Simulation summary

Compound  Space group  Theory  Result
La3Sc5  Cmmm  DFT-r2SCAN  formation energy 0.10 eV/atom
MnIrSi  P-62m  DFT-r2SCAN  formation energy -0.68 eV/atom
Li3Ca2PaSe6  C2/m  DFT-r2SCAN  electron density of states mass 21 m_e; effective density of conduction states at 300 K 2.4e+21 per cm³; distance to the next conduction band 0.13 eV; hole mass 1.5 m_e; hole density of states mass 4.6 m_e; effective density of valence states at 300 K 2.5e+20 per cm³
Na4CmO4  C2/m  DFT-r2SCAN  electron density of states mass 6.6 m_e; effective density of conduction states at 300 K 4.2e+20 per cm³; distance to the next conduction band of its spin 1.28 eV; hole mass 3.8 m_e; hole density of states mass 7.4 m_e; effective density of valence states at 300 K 5.1e+20 per cm³
BaCa2F7  C2/m  DFT-r2SCAN  distance to the valence top of the other spin 0.19 eV
Sr2PbNiO5  Cmc2_1  r2SCAN+U  mean Bader basin volume (Sr) 16.3 Å³; mean Bader basin volume (Pb) 14.3 Å³; mean Bader basin volume (Ni) 10.6 Å³; mean Bader basin volume (O) 14.3 Å³
Ti5Zn2C3  R-3m  DFT-r2SCAN  nearest neighbours (Ti–C) 2.07 Å; nearest neighbours (Ti–Zn) 2.86 Å
Mn4Zn5  I4/mmm  DFT-r2SCAN  mean interband ε2 from 800 to 2500 nm 33